DFT results

Task: estimate the r2SCAN+rVV10 result for cubic CsF(100)/cubic Si(100).
Answer: d_min (film–substrate) 1.70 Å and interfacial dipole -2.32 eV

Q: What does r2SCAN+rVV10 give for fcc Cu(111)/monoclinic Mg3P2O8(011)?
A: The d_min (film–substrate) is 2.13 Å and the interfacial dipole is 0.0946 eV.

Q: What does r2SCAN+rVV10 give for orthorhombic Ir3Si4(100)/antiferroelectric PbZrO3(011)?
A: The d_min (film–substrate) is 1.61 Å and the interfacial dipole is 0.473 eV.

Task: estimate the r2SCAN+rVV10 result for face-centered cubic Pt(110)/tetragonal Hg2GeSe4(001), fit 2.
Answer: d_min (film–substrate) 2.35 Å and interfacial dipole 0.567 eV

Q: What does r2SCAN+rVV10 give for hexagonal Cd(0001)/antifluorite Na2O(111)?
A: The d_min (film–substrate) is 2.28 Å and the interfacial dipole is 1.99 eV.

Q: What does r2SCAN+rVV10 give for Fm-3m Pt(100) on P4/nmm PrSF(001)?
A: The d_min (film–substrate) is 2.39 Å and the interfacial dipole is 0.967 eV.

Task: estimate the r2SCAN+rVV10 result for cubic Co2MnGa(100)/PbFCl-type LaSF(001).
Answer: d_min (film–substrate) 2.30 Å and interfacial dipole -0.202 eV

Q: What does r2SCAN+rVV10 give for hexagonal CrSi2(10-10)/tetragonal CuGaS2(110)?
A: The d_min (film–substrate) is 2.19 Å.

Task: estimate the r2SCAN+rVV10 result for hexagonal Tb(0001)/cubic perovskite RbCaF3(100).
Answer: d_min (film–substrate) 2.38 Å and interfacial dipole 3.13 eV

Q: What does r2SCAN+rVV10 give for tetragonal HfSiS(001)/tetragonal Si3Ge(110) [diamond structure (100)]?
A: The d_min (film–substrate) is 2.29 Å and the interfacial dipole is -0.0292 eV.

Task: estimate the r2SCAN+rVV10 result for hexagonal PtSn(10-11)/proustite Ag3AsS3(11-20).
Answer: d_min (film–substrate) 2.42 Å and interfacial dipole -0.0818 eV

Q: What does r2SCAN+rVV10 give for hexagonal Ti(0001)/cubic BAs(111)B?
A: The d_min (film–substrate) is 2.14 Å and the interfacial dipole is 0.113 eV.